First-principles data

compound, system, theory, remark, result
gas-phase DEA channel Mo(CO)5(PH3) + e⁻ → Mo(CO)5⁻ + PH3, -, r2SCAN-D4//ωB97X-D3(BJ), not checked against measurements, "Eth (thermochemical, 0 K) -0.75 eV"
clean W(110), "MoOCl4 adsorbed on a full inhibitor layer of (dimethylamino)trimethylsilane (bound by SiMe3(NMe2) → SiC5H14N* + ½ H2; 2.0 per nm²), 1.48 nm² slab cell, gas phase at 10 Pa", transition-state theory on r2SCAN+rVV10, "not checked against measurements; the inhibitors move aside, over an unknown barrier; with estimated vibrations", "log10 of the fractional coverage of physisorbed or chemisorbed intact molecules in equilibrium with the gas at 400 °C, not counting reactions 0.0"
(100) facet of δ-ZnCl2, "reaction Zn* + 2 Cl* + H(Me2amd)(g) → Zn vacancy + ZnCl(Me2amd)(g) + HCl(g) (Me2amd = N,N'-dimethylacetamidinate) at a top Zn atom (originally bonded to 4 Cl), 1.82 nm² surface cell", HSE06-D3(BJ)//r2SCAN+rVV10, r2SCAN+rVV10 missed its lab check on which materials etch, "overall reaction energy, normalized per atom removed 3.13 eV"
low-density a-InGaZnO4 (ρ = 5.53 g/cm³), "In atom (with a share of the trapped electrons; neighbours O at 2.11, 2.25, 2.34 and 2.50 Å; nearest metal In at 3.25 Å; 2.19 Å from the defect) at an O vacancy (charge 0; the missing O was bonded to 1 In, 1 Ga and 1 Zn; nearest metals Zn at 2.2 Å, In at 2.2 Å, Ga at 2.6 Å, Zn at 3.2 Å and Zn at 3.3 Å)", r²SCAN, not checked against measurements; a learned potential made the glass; it may ionize in a larger cell; with the core hole its sign may differ, initial-state ΔBE(In 1s) vs. the In mean in the defect-free film -0.15 eV; initial-state In 1s core-level binding energy shift relative to the same atom in the defect-free structure -0.21 eV
amorphous form of Ga2O3, "O atom (bonded to 3 Ga; 2.64 Å from the defect) at an O vacancy holding one H (charge +1; as H on metal; the missing O was bonded to 3 Ga; nearest metals Ga at 1.8 Å, Ga at 2.0 Å, Ga at 2.9 Å, Ga at 3.0 Å and Ga at 3.4 Å)", r²SCAN, such values missed their lab check; a learned potential made the glass, ¹⁷O C_Q 4.92 MHz; η (EFG) 0.40
"methylated amorphous SiO2 as a model for SiOCH, with 2.8 Si–CH3 nm⁻² and 1.4 OH nm⁻²", "reaction O-H* + HfCp(NMe2)3 → O-Hf(NMe2)3* + CpH (HfCp(NMe2)3 = (cyclopentadienyl)tris(dimethylamido)hafnium), 1.45 nm² supercell", r2SCAN+rVV10, this method missed its lab check on barriers; one patch of a glass that a learned potential made; the slab may have a lower form, reaction barrier from the adsorbed state 1.13 eV; transition-state energy relative to the separated reactants 0.12 eV
layered hexagonal (held flat) ZnO with Sr on 4.17% of the cation sites, "stress-free, one quasi-random Zn46Sr2O48 cell", r2SCAN+rVV10, -, CN_eff(Zn) 4.3; mean bond distance of Zn to its bonded neighbours 2.023 Å; CN_eff(Sr) 4.9; mean bond distance of Sr to its bonded neighbours 2.331 Å; CN_eff(O) 4.2; mean bond distance of O to its bonded neighbours 2.027 Å
ZrO2:Sc (6.25 cat%) in the monoclinic P21/c phase with compensating V_O on 1.56% of sites, "εxx = εyy = +1% referred to the polar phase's (001) plane, this phase's own lowest-energy orientation, one SQS realization, Zr30Sc2O63", r2SCAN+rVV10, -, CN_eff(Sc) 6.2; mean bond distance of Sc to its bonded neighbours 2.137 Å; CN_eff(Zr) 6.7; mean bond distance of Zr to its bonded neighbours 2.146 Å; CN_eff(O) 3.4; mean bond distance of O to its bonded neighbours 2.146 Å